DFT results

We ran HSE06+SOC on Ba$_{2}$S$_{4}$Zr (#139) and found that its σ/τ at zero doping and T = 900 K is 0.0040 ×10¹⁸ per Ω m s.
We ran r²SCAN on GaSi3C3N (Pm) (at 600 K) and found that its median mean free path (MFP) of heat-conducting phonons is 180 nm, its κ-weighted median phonon speed is 5.8 km/s and its median lifetime of heat-carrying phonons is 29 ps.
When electrons in Ti3SnO8 (Immm) is calculated with HSE06+SOC, the maximum power factor divided by relaxation time at 300 K is 11 ×10¹⁰ W/(m K² s), the maximum power factor divided by relaxation time at 600 K is 34 ×10¹⁰ W/(m K² s) and the maximum power factor divided by relaxation time at 900 K is 55 ×10¹⁰ W/(m K² s).
When BP3N6 (P21/c) (at 600 K) is calculated with r²SCAN, the κ$_{L}$ along a is 30 W/m·K, the lattice thermal conductivity along the b axis is 31 W/m·K and the c-axis lattice thermal conductivity is 27 W/m·K.